Calculated properties

| formula | space group | system | functional | remark | result | expt. |
|---|---|---|---|---|---|---|
| CaIrO3-type sodium trifluorozincate | - | neutral F-site vacancy (site 1 of 2), cell size N$_{atoms}$ = 30 | HSE | doubtful | total magnetic moment per cell 1 μB | - |
| Be$_{2}$ZnCd$_{2}$SSe$_{4}$ | Cm | - | GGA-PBEsol | - | formation enthalpy -0.65 eV atom⁻¹ | - |
| BaSrAg$_{6}$In | P3m1 | - | GGA-PBEsol | - | compression modulus 58 GPa | - |
| ThTlTe$_{2}$Br | P2$_{1}$/m | - | N12 | - | theoretical direct band gap 1.702 eV | - |
| Ti$_{2}$WAl$_{9}$ | Fmmm | - | r²SCAN | - | mean atomic volume 15.3 Å³/atom | - |
| Al$_{6}$As$_{5}$Sb | C222 | - | HSE | - | theoretical largest energy gap near the Fermi level 1.836 eV; theoretical HOMO-LUMO energy gap ΔE$_{HL}$ 1.836 eV | - |
| PtZnIn | F$\bar{4}$3m | - | PET-OMAD-S (machine-learned potential) | - | longitudinal sound velocity v$_{l}$ (polycrystalline) 3.436 km s⁻¹; shear sound speed (polycrystalline) 1.294 km s⁻¹; Θ$_{D}$ (elastic) 162.7 K | - |
| Zr4VN4 | I4/m | - | r²SCAN | - | mean atomic volume 12.6 Å³/atom | - |
| Li$_{2}$CrO$_{2}$F | P$\bar{3}$m1 | neutral interstitial O, cell size N$_{atoms}$ = 24 | DD-r2SCANH | not the ground state | theoretical largest energy gap near the Fermi level 5.685 eV; theoretical HOMO-LUMO energy gap ΔE$_{HL}$ 5.685 eV; total magnetic moment per cell 12 μB; maximum local spin moment 2.892 μB | - |
| Sn$_{4}$BiTe$_{5}$(110) slab | I4/m | 7.0 Å slab | PET-MAD-S 1.6 (machine-learned potential) | - | E$_{surf}$ 0.27 J/m2 | - |
| RbTl$_{2}$F$_{7}$(100) slab | Cmmm | 10.3 Å slab | PET-MAD-S 1.6 (machine-learned potential) | - | E$_{surf}$ 0.37 J/m2 | - |
| Pt (platinum) | Fm$\bar{3}$m | (110) facet, 9.7 Å slab | r2SCAN+SOC | - | E$_{surf}$ 2.08 J/m2 | Pt (Fm-3m): mean surface energy = 2.28 J/m² (polycrystal) |
| TaRu$_{2}$(101) slab | I4$_{1}$/amd | 7.6 Å slab | HSEsol | - | mean density of states in a window of roughly ±0.2 eV centred on E$_{F}$ 0.668 states/eV per atom | - |
| YF$_{3}$ (yttrium trifluoride) | P$\bar{3}$c1 | (0001) facet, 10.4 Å slab | LDA | doubtful: it includes the strain energy of another functional's geometry | E$_{surf}$ 0.76 J/m2 | - |
| CaAg$_{2}$Ga(10$\bar{1}$0) slab | R$\bar{3}$m | 7.8 Å slab | r2SCAN+D3(BJ) | - | theoretical band-gap energy 0.00 eV | - |
| FePdAl$_{2}$(110) slab | P4/mmm | 8.3 Å slab | AM05 | - | vacuum work function 4.65 eV | - |
| Ti$_{3}$NbGe$_{5}$Si$_{3}$ | P2 | neutral Ge-site vacancy (next to 5 Ge, 2 Nb and 3 Ti), 36-atom supercell, referenced to the pure elements | PET-OMAD-S (machine-learned potential) | - | formation energy E$_{f}$ 1.63 eV | - |
| Pt$_{2}$PTe$_{3}$ | P$\bar{3}$m1 | - | MACE-MPA-0 (machine-learned potential) | - | compression modulus 24 GPa | - |
| BaSnRhGe2 | Fmm2 | - | rev-vdW-DF2 | - | mean density of states in a window of roughly ±0.4 eV centred on E$_{F}$ 0.434 states/eV per atom | - |
| Ni$_{3}$Fe(0001) slab | P6$_{3}$/mmc | 8.0 Å slab | r²SCAN | - | vacuum work function 5.09 eV | - |
| Rb2CaSn2Se4 | C2/m | (010) surface, 8.3 Å film | HSE12s | - | theoretical direct band gap 1.737 eV | - |
| Sc$_{8}$Ag$_{4}$Zn$_{3}$Cd | Fmm2 | - | r²SCAN | - | average nearest-neighbor distance around Cd (CN = 14) 3.143 Å | - |
| Sn$_{3}$SiSe$_{5}$O$_{3}$ | C2 | - | r²SCAN | - | crystal density 4.818 g/cc; average nearest-neighbor distance 2.121 Å; lattice parameter a 7.545 Å; b 10.71 Å; lattice constant c 7.062 Å; ∠(a, c) of the conventional cell 92.59 ° | - |
| In$_{2}$SbBi(110) slab | I$\bar{4}$2d | 9.4 Å slab | r²SCAN | - | theoretical direct band gap 0.678 eV | - |
| Rh$_{5}$PtAl$_{6}$ | C2/m | substitutional Ge on the Al site (next to 6 Al, 2 Pt and 6 Rh), 1/18 substitution | PET-OMAD-S (machine-learned potential) | - | energy of substitution 1.56 eV | - |
| Fe$_{13}$Ge$_{3}$ | Pm$\bar{3}$m | substitutional Cd on the Ge site, 1/6 substitution | PBEsol+DMFT | - | highest long-lived on-site d-electron moment in the paramagnetic (PM) phase 2.443 μB; maximum short-time (τ = 0) d-shell moment 2.669 μB | - |
| RbTlClBr | P4/mmm | neutral Rb-site vacancy, 32-atom supercell, referenced to the pure elements | GGA-PBEsol | - | formation energy E$_{f}$ 4.04 eV | - |
| quadruple perovskite LuFe$_{4}$Cu$_{3}$O$_{12}$ | - | - | GGA-PBEsol | - | mean density of states in a window of roughly ±0.4 eV centred on E$_{F}$ 0.636 states/eV per atom; DOS spin polarization near E$_{F}$ -32.18 %; maximum local spin moment 1.302 μB | - |
| BaCa$_{2}$MgSe$_{4}$ | Cmcm | - | GGA-PBEsol | - | formation enthalpy -1.81 eV atom⁻¹ | - |
| NbPt$_{2}$ | Immm | substitutional Sb on the Pt site, 1/18 substitution | PET-OMat-S (machine-learned potential) | - | energy of substitution 1.25 eV | - |
| Li$_{2}$TeI$_{6}$ | R$\bar{3}$ | isolated sheet, 1-layer | PBEsol+D3(BJ) | - | theoretical direct band gap 2.284 eV | - |
| ScSe$_{2}$ | - | (001) surface slab, thickness ~10 Å, S replacing the outermost Se atoms | GGA-PBEsol | - | valence band maximum below the vacuum level 5.50 eV | - |